Computed values

Calculations on an O vacancy near the interface of Al2O3 on As-terminated In0.5Ga0.5As(001) (1.3 Å into the amorphous Al2O3 from interface 2, the lower As-terminated (001) face of In0.5Ga0.5As against Al2O3, at a site bonded to 3 Al) with TASK (remark: one site in one model; one charge is only metastable; includes a wider rearrangement of the stack; not converged with the cell's size; the same calculation in HSE06 missed its lab check) yield an E_t − E_v (+1/0), In₀.₅Ga₀.₅As of -0.61 eV.